Simulation summary

At the r²SCAN level, Zr2NbC3 (Pnma) shows a Zr 4d contribution to N(E_F) in states per eV per Zr atom of 0.22, a Nb 4d contribution to N(E_F) in states per eV per Nb atom of 0.47 and a C 2p contribution to N(E_F) in states per eV per C atom of 0.18.

According to r²SCAN, La6Ni2Cu (Immm) has a shortest La–Ni distance of 2.74 Å and a shortest La–Cu distance of 2.99 Å.

According to r²SCAN, La2Pt4Zn3Sn (P-4m2) has a spectral reflectance R(λ) at 450 nm of 47 %, a spectral reflectance R(λ) at 550 nm of 51 %, a spectral reflectance R(λ) at 633 nm of 54 % and a spectral reflectance R(λ) at 650 nm of 55 %.

According to r²SCAN, Ti2Co3Ge (P63/mmc) has an E_form of -0.35 eV atom⁻¹.

At the r²SCAN level, FrAlF4·2H2O (C2/c) shows a cell volume per atom of 12.1 Å3/atom.

According to r²SCAN, YRu2GeC (Cmcm) (remark: metallic, and in good metals electrons carry most of the heat) has a bulk/shear modulus ratio of 2.51, a v_l of 5.87 km/s, a transverse elastic wave velocity v_t of 3.00 km/s, an average sound velocity of 3.36 km/s, a Debye temperature (Θ_D) of 400 K and a κ_ph,min of 1.1 W m-1 K-1.

At the r²SCAN level, Sc3Co2RuSn3 (P-62m) shows a main component V_zz of the EFG tensor at Sc of -0.25 ×10²¹ V/m², an EFG asymmetry (Sc) of 0.03, a Sc quadrupolar coupling constant C_Q (absolute value) of 1.35 MHz, a highest nuclear quadrupole resonance frequency of scandium of 0.290 MHz, a main component V_zz of the EFG tensor at Co of 6.07 ×10²¹ V/m² and an EFG asymmetry (Co) of 0.37.

At the r2SCAN+rVV10 level, NaIrCl4 (C2/m) shows a hole density-of-states effective mass of 4.6 m₀, an effective valence band density of states (300 K) of 2.5e+20 per cm³ and a splitting of the top two valence bands of 0.00 eV.

According to r2SCAN+rVV10, Cs3RhCl6 (C2/m) has a main component V_zz of the EFG tensor at Rh of 0.75 ×10²¹ V/m² and an EFG asymmetry (Rh) of 0.15.

According to r²SCAN, Ti2AlB6 (P6/mmm) has a resistivity–mean free path product along the worst axis of 20.4 ×10⁻¹⁶ Ω m².

At the r2SCAN+rVV10 level, Rb3NaU2Se6 (C2/m) shows a U 6d contribution to N(E_F) in states per eV per U atom of 0.053, a U 5f contribution to N(E_F) in states per eV per U atom of 0.87 and a Se 4p contribution to N(E_F) in states per eV per Se atom of 0.041.

At the r2SCAN+rVV10 level, KLi2NpBr6 (R3) shows a Np spin moment magnitude (with SOC) of 3.64 μ_B and a total spin magnetic moment with spin-orbit coupling of 3.88 μB per formula unit.